First-principles data

Y3As2Bi in P-3m1, P-3m1 order with 17% unlike pairs
functional: r2SCAN meta-GGA
density of states N(E) averaged over approximately E<sub>F</sub> ± 0.4 eV: 0.137 states/eV per atom
configurational energy relative to the ordered P-3m1 structure containing 33% unlike pairs: -1.610 meV/atom

HgCdSn<sub>2</sub>Te<sub>4</sub> in P2/m
functional: BLYP
density of states N(E) averaged over approximately E<sub>F</sub> ± 0.2 eV: 0.240 states/eV per atom

MgSr<sub>2</sub>Te<sub>3</sub> in P-3m1
functional: HSE06 hybrid DFT
C33: 66.69 GPa
C44: 25.98 GPa
isotropic Poisson ratio (VRH): 0.272
polycrystalline P-wave velocity: 3.718 km/s
transverse wave speed c<sub>T</sub> in a polycrystalline solid: 2.080 km/s
Θ<sub>D</sub> (elastic): 214.1 K

SnSb<sub>3</sub> in I4/mmm
functional: WC
remark: doubtful
average Fermi velocity: 8.756 10⁵ m/s